Relaxed structures from a DFT study of the etch step (*P)2(*PF)GaF → the surface without it + GaF(g) (GaF leaving; once the site has reacted with 1 F2) on bare GaP(110)

They can include metastable forms and reference structures, such as a clean host or a free molecule. Learned potentials proposed many of the starting structures, and made any amorphous part.

A slab (F2Ga30P30), relaxed in r2SCAN+rVV10 with the first 24 atoms held:
62
Lattice="11.5331 0 0 0 10.8735 0 0 0 22.5" pbc="T T F"
P 1.923 1.507 6
P 5.767 1.509 6
P 9.61 1.507 6
P 1.922 6.945 6.001
P 5.767 6.945 6
P 9.611 6.945 6.001
Ga 0 0.376 6.609
Ga 3.845 0.375 6.609
Ga 7.688 0.375 6.609
Ga 0 5.812 6.609
Ga 3.845 5.813 6.609
Ga 7.689 5.813 6.609
Ga 1.923 2.694 8.055
Ga 5.767 2.695 8.055
Ga 9.611 2.694 8.055
P 0 4.058 8.123
P 3.844 4.06 8.124
P 7.689 4.06 8.124
Ga 1.922 8.131 8.055
Ga 5.767 8.131 8.055
Ga 9.611 8.131 8.055
P 0 9.496 8.125
P 3.844 9.496 8.125
P 7.689 9.496 8.125
Ga 7.702 -0.001 10.038
P 5.761 1.349 10.01
P 1.922 1.382 10.045
P 9.617 1.377 10.048
Ga 0.002 5.43 10.05
Ga 7.69 5.447 10.047
P 9.618 6.818 10.043
Ga 3.839 5.445 10.051
P 1.916 6.823 10.05
P 5.765 6.826 10.057
Ga 0.008 10.869 10.057
Ga 3.823 10.861 10.059
Ga 5.751 2.735 11.901
P 7.692 9.476 11.948
Ga 9.615 2.694 12.033
P 0.008 4.044 11.968
P 3.826 4.065 11.981
P 7.69 4.055 11.97
Ga 1.942 8.138 12.046
Ga 9.632 8.123 12.034
P 0.009 9.509 11.994
P 3.842 9.534 11.982
Ga 1.926 2.656 12.057
Ga 5.732 8.137 12.06
Ga 7.85 0.302 13.488
Ga 0.026 0.385 13.535
Ga 0.008 5.803 13.48
Ga 3.845 5.827 13.506
Ga 7.676 5.819 13.481
P 5.742 1.285 13.786
Ga 3.648 0.037 13.892
P 9.639 1.541 14.133
P 1.902 1.554 14.133
P 1.915 6.948 14.1
P 9.612 6.934 14.082
P 5.771 6.956 14.111
F 5.858 2.313 15.022
F 3.819 9.839 15.293

A slab (FGa29P30), relaxed in r2SCAN+rVV10 with the first 24 atoms held:
60
Lattice="11.5331 0 0 0 10.8735 0 0 0 22.5" pbc="T T F"
P 1.923 1.507 6
P 5.767 1.509 6
P 9.61 1.507 6
P 1.922 6.945 6.001
P 5.767 6.945 6
P 9.611 6.945 6.001
Ga 0 0.376 6.609
Ga 3.845 0.375 6.609
Ga 7.688 0.375 6.609
Ga 0 5.812 6.609
Ga 3.845 5.813 6.609
Ga 7.689 5.813 6.609
Ga 1.923 2.694 8.055
Ga 5.767 2.695 8.055
Ga 9.611 2.694 8.055
P 0 4.058 8.123
P 3.844 4.06 8.124
P 7.689 4.06 8.124
Ga 1.922 8.131 8.055
Ga 5.767 8.131 8.055
Ga 9.611 8.131 8.055
P 0 9.496 8.125
P 3.844 9.496 8.125
P 7.689 9.496 8.125
Ga 3.808 0.005 10.033
P 1.898 1.352 9.951
P 5.758 1.353 10.034
P 9.604 1.381 10.049
P 1.963 6.791 10.029
P 9.629 6.776 10.036
Ga 11.5 10.856 10.029
Ga 0.052 5.393 10.077
Ga 3.894 5.425 10.075
Ga 7.672 5.465 10.068
P 5.739 6.929 10.142
Ga 7.684 10.866 10.052
P 11.456 9.377 11.864
Ga 2.125 2.484 11.982
Ga 5.889 2.636 12.012
Ga 9.742 2.695 12.041
P 0.178 3.957 12.002
P 3.94 3.995 11.999
P 7.776 4.046 11.965
Ga 1.886 8.112 11.981
Ga 9.526 8.065 12.019
P 7.676 9.553 12.019
P 3.542 9.813 12.113
Ga 5.632 8.348 12.219
Ga 0.31 0.197 13.351
Ga 8.089 0.433 13.504
P 2.624 0.576 13.497
Ga 0.028 5.765 13.457
Ga 3.839 5.801 13.463
Ga 7.674 5.804 13.469
P 6.119 1.497 14.09
P 10.046 1.484 14.09
P 1.922 6.943 14.055
P 5.741 6.94 14.114
P 9.625 6.891 14.074
F 6.687 2.803 14.915

A slab (FGa29P30), relaxed in r2SCAN+rVV10 with the first 24 atoms held:
60
Lattice="11.5331 0 0 0 10.8735 0 0 0 22.5" pbc="T T F"
P 1.923 1.507 6
P 5.767 1.509 6
P 9.61 1.507 6
P 1.922 6.945 6.001
P 5.767 6.945 6
P 9.611 6.945 6.001
Ga 0 0.376 6.609
Ga 3.845 0.375 6.609
Ga 7.688 0.375 6.609
Ga 0 5.812 6.609
Ga 3.845 5.813 6.609
Ga 7.689 5.813 6.609
Ga 1.923 2.694 8.055
Ga 5.767 2.695 8.055
Ga 9.611 2.694 8.055
P 0 4.058 8.123
P 3.844 4.06 8.124
P 7.689 4.06 8.124
Ga 1.922 8.131 8.055
Ga 5.767 8.131 8.055
Ga 9.611 8.131 8.055
P 0 9.496 8.125
P 3.844 9.496 8.125
P 7.689 9.496 8.125
Ga 3.805 0.004 10.033
P 1.897 1.354 9.952
P 5.756 1.352 10.033
P 9.604 1.382 10.05
P 1.963 6.791 10.029
P 9.629 6.775 10.036
Ga 11.501 10.857 10.028
Ga 0.053 5.393 10.077
Ga 3.894 5.425 10.075
Ga 7.672 5.464 10.069
P 5.739 6.928 10.141
Ga 7.684 10.867 10.051
P 11.455 9.378 11.864
Ga 2.122 2.487 11.982
Ga 5.889 2.631 12.01
Ga 9.741 2.695 12.041
P 0.177 3.957 12
P 3.94 3.993 11.999
P 7.775 4.044 11.969
Ga 1.888 8.115 11.982
Ga 9.525 8.066 12.018
P 7.677 9.555 12.018
P 3.543 9.815 12.115
Ga 5.635 8.348 12.218
Ga 0.309 0.199 13.35
Ga 8.091 0.435 13.505
P 2.621 0.581 13.5
Ga 0.027 5.766 13.457
Ga 3.84 5.799 13.462
Ga 7.673 5.805 13.469
P 6.101 1.469 14.076
P 10.047 1.487 14.092
P 1.922 6.942 14.053
P 5.741 6.942 14.113
P 9.623 6.893 14.073
F 6.639 2.772 14.923
